Ga dangling bond (backed by three As) after Cl addition, near the Al2O3/In0.5Ga0.5As(110) interface, 1.1 Å below interface 1 on the In0.5Ga0.5As side, top Al2O3/In0.5Ga0.5As(110) interface; HISS (remark: one site in one model; the site was built around H, so may be tight; a lower structure may be missing; the passivant also bonds to other atoms; not checked against measurements); energy gain on capture of a free Cl atom (positive if bound) without change of the charge state 0 3.76 eV; E_bind(Cl) (relative to the isolated atom, εF at the VBM of In0.5Ga0.5As, positive if exothermic) 2.58 eV; chlorine binding energy referenced to the isolated atom (Fermi energy at the center of the In0.5Ga0.5As bandgap, positive if favorable) 3.00 eV; binding energy with respect to free atomic chlorine for a Fermi level at the In0.5Ga0.5As conduction-band edge (positive means favourable) 3.42 eV
Cl-decorated V_O near the interface between the (100) face of orthorhombic Hf0.5Zr0.5O2 and amorphous Al2O3, 0.7 Å into the a-Al2O3 from interface 1; HSE06 (remark: one site in one model; a lower structure may be missing; not checked against measurements); binding energy (positive if bound) relative to a free Cl atom (Fermi level at the VBM of orthorhombic Hf0.5Zr0.5O2) -1.52 eV; binding energy (positive if bound) relative to a free Cl atom (Fermi level at mid-gap of orthorhombic Hf0.5Zr0.5O2) 1.27 eV
extra Cl atom at the dangling bond of a Si atom bound to three C atoms in the vicinity of the Al2O3/4H-SiC(0001) interface, interface 1 (Al2O3 on the silicon face, (0001), of 4H-SiC), 0.9 Å into the 4H-SiC; HSE06 (remark: one site in one model; the site was built around H, so may be tight; a lower structure may be missing; the passivant also bonds to other atoms; not checked against measurements); energy gain on capture of a free Cl atom (positive if bound) without change of the charge state 0 4.24 eV; E_bind relative to an isolated Cl atom (Fermi energy at the 4H-SiC VBM, positive for exothermic binding) 2.59 eV; Cl removal energy referenced to the free atom at EF = (Ec + Ev)/2 of 4H-SiC (positive if bound) 4.16 eV; energy cost of removing the bound Cl as a free atom with EF at the conduction band edge of 4H-SiC 3.65 eV
N vacancy complexed with Cl near the interface of coherently strained Al0.25Ga0.75N on GaN(0001), in the GaN, 1.6 Å away from interface 1 with Al0.25Ga0.75N, gallium face (0001); HISS (remark: one site in one model; not checked against measurements); energy gain on capture of a free Cl atom (positive if bound) without change of the charge state +2 4.14 eV; E_bind(Cl) (relative to the isolated atom, εF at the VBM of GaN, positive if exothermic) 3.23 eV; chlorine binding energy referenced to the isolated atom (Fermi energy at the center of the GaN bandgap, positive if favorable) 2.97 eV; binding energy with respect to free atomic chlorine for a Fermi level at the GaN conduction-band edge (positive means favourable) 0.09 eV